First-principles data

With ωB97M-V//ωB97X-D3(BJ), we obtain for gaseous IrOBr4⁻ (anion of: tetrabromooxoiridium) a lowest-energy spin multiplicity of 3.

With ωB97M-V//ωB97X-D3(BJ), we obtain for gaseous RhBr4⁺ (cation of: rhodium tetrabromide) a lowest-energy spin multiplicity of 1.

With ωB97M-V//ωB97X-D3(BJ), we obtain for gaseous RuMe⁻ (anion of: methylruthenium) (remark: spin-contaminated) a lowest-energy spin multiplicity of 3.

Calculations on gaseous NOI (name: iodooxonitrogen) with ωB97M-V//ωB97X-D3(BJ) yield a lowest-energy spin multiplicity of 1.